Ba6Au2S in Pnnm
functional: HSE
calculated energy gap: 0.00 eV

Rb2Cu2ZrSe4 in C2/m
functional: r2SCAN+rVV10
calculated energy gap: 0.00 eV

BaSc2O(BO3)2 in R32
functional: HSE
calculated energy gap: 5.71 eV

KSrRhCl6 in P-31c
functional: HSE
calculated energy gap: 3.67 eV